Computed values

According to r²SCAN, Mn2FeNi9 in P-3m1 has a ρ_calc of 8.682 g/cc, a nearest-neighbor distance averaged over all atoms of 2.488 Å, a cell length a of 5.003 Å, a unit cell dimension c of 6.124 Å and an average of the 12 shortest interatomic distances from the Fe site of 2.492 Å.

At the r2SCAN+D3(BJ) level, TiMo3S5Te3 in P3m1 shows a ρ_calc of 5.881 g/cc, a nearest-neighbor distance averaged over all atoms of 2.493 Å, a cell length a of 3.331 Å, a unit cell dimension c of 25.82 Å and an average of the 3 shortest interatomic distances from the Ti site of 2.372 Å.

According to r²SCAN, TiAl in Fd-3m has a ρ_calc of 3.799 g/cc, a nearest-neighbor distance averaged over all atoms of 2.770 Å, a cell length a of 6.397 Å and an average of the 8 shortest interatomic distances from the Ti site of 2.770 Å. As measured, TiAl (P4/mmm) has a density of 3.9 g/cm³.

At the r²SCAN level, ZnRhCuSi in F-43m shows a ρ_calc of 8.468 g/cc, a nearest-neighbor distance averaged over all atoms of 2.549 Å, a cell length a of 5.886 Å and an average of the 8 shortest interatomic distances from the Zn site of 2.549 Å.

According to r²SCAN, Al5N2Sb2P in Cm has a ρ_calc of 4.013 g/cc, a nearest-neighbor distance averaged over all atoms of 2.119 Å, a cell length a of 19.46 Å, a unit cell dimension b of 3.592 Å, a unit cell dimension c of 5.385 Å and a lattice angle β of the conventional cell of 105.9 °.

According to GGA-PBEsol, NiAgSn8 in C222 has a ρ_calc of 7.859 g/cc, a nearest-neighbor distance averaged over all atoms of 2.711 Å, a cell length a of 6.409 Å, a unit cell dimension b of 11.44 Å, a unit cell dimension c of 6.432 Å and an average of the 8 shortest interatomic distances from the Ni site of 2.695 Å.

At the r²SCAN level, RbK4AuBi2 in R-3m shows a ρ_calc of 4.526 g/cc, a nearest-neighbor distance averaged over all atoms of 3.301 Å, a cell length a of 6.059 Å, a unit cell dimension c of 29.66 Å and a mean radius of the first coordination shell around the bismuth site of 2.732 Å.

At the r²SCAN level, KZnAuSe2 in Cmme shows a ρ_calc of 5.665 g/cc, a nearest-neighbor distance averaged over all atoms of 2.674 Å, a cell length a of 6.104 Å, a unit cell dimension b of 13.38 Å, a unit cell dimension c of 6.595 Å and a mean nearest-neighbour (NN) distance of zinc for a coordination number of 4 of 2.493 Å.

According to GGA-PBEsol, Ba3P2 (barium phosphide) in P-3m1 has a ρ_calc of 4.631 g/cc, a nearest-neighbor distance averaged over all atoms of 3.224 Å, a cell length a of 5.401 Å and a mean radius of the first coordination shell around the barium site of 3.299 Å.

At the GGA-PBEsol level, CrMn2Ni in Fm-3m ((001) biaxial strain, ε = +3.6%) (remark: doubtful) shows a ρ_calc of 7.892 g/cc, a nearest-neighbor distance averaged over all atoms of 2.473 Å, a distance from manganese to the closest atom in its first coordination shell of 2.473 Å, a distance from manganese to the furthest atom in its first coordination sphere of 2.473 Å and a relative change in the (001) interplanar spacing of -3.875 %.

At the r²SCAN level, InAl3Sb2P2 in P3m1 shows a ρ_calc of 3.985 g/cc, a nearest-neighbor distance averaged over all atoms of 2.477 Å, a cell length a of 4.183 Å, a unit cell dimension c of 13.79 Å and an average of the 4 shortest interatomic distances from the Sb site of 2.647 Å.

At the HSE level, LaLuNb2O8 in I-4 shows a ρ_calc of 6.681 g/cc, a nearest-neighbor distance averaged over all atoms of 1.950 Å, a cell length a of 5.270 Å, a unit cell dimension c of 11.23 Å and an average of the 8 shortest interatomic distances from the Lu site of 2.365 Å.